crystal	space group	system	functional	CBM effective mass [mₑ]
Si3GeC2	Cmc21	+0.5% uniaxial strain along [100]	GLLB-SC	0.32